Calculated properties

Calculations on a (010) slab of tantalum(V) oxide [Pmmn] (13.1 Å film) with GGA-PBE yield a mean nearest-neighbour (NN) spacing of 1.916 Å, a slab thickness d between the centres of the outermost atoms of 11.06 Å and a minimum atomic pair distance r_min of 1.865 Å.
With PET-OMat-S (machine-learned potential), we obtain for a substitutional copper impurity at the silver site (CuAg) (9-fold site) in intermetallic MgYAg [P31m] (1 in 9) a substitution energy of 0.2 eV.
Calculations on a 2D slab of hafnium titanium sulfide (HfTiS₄) [P2/m] (2 layers) with PBE+D3(BJ) yield a direction-averaged hole mass mh (harmonic mean) of 0.200 mₑ.
With GGA-PBE, we obtain for hafnium titanium silicide (HfTiSi₄) [Amm2] a density of states within about 0.4 eV of the Fermi energy of 0.272 states/eV per atom.
Calculations on a (11-20) slab of wurtzite mercuric selenide (6.6 Å film) with GGA-PBE yield a VBM depth below vacuum of 5.6 eV. Experimentally, HgSe (F-43m) has an ionisation energy of 5.8 eV (photoelectric threshold).
With revTPSS, we obtain for a substitutional gallium impurity at the silicon site (GaSi) in WSiC₂ [R3m] (25% Ga) a density of states within about 0.4 eV of the Fermi energy of 0.326 states/eV per atom.
Calculations on Lu₂VAsS₈ [I-4m2] with vdW-DF-C09 yield a me* of 0.44 mₑ.
Calculations on a (100) slab of zirconium titanium silicide (ZrTiSi₂) [Pmn2₁] (5.6 Å film) with GGA-PBEsol yield a mean nearest-neighbour (NN) spacing of 2.485 Å, a slab thickness d between the centres of the outermost atoms of 3.886 Å and a minimum atomic pair distance r_min of 2.383 Å.